DFT results

Crystal, Space group, Case, Functional, Lowest zone-center optical phonon frequency (negative if imaginary) [cm⁻¹]
tetragonal KNaOsO4, #82, -, WC, 105.7
orthorhombic PtGe, -, (100)-plane biaxial strain: +0.75%, DFT (PBEsol), 46.22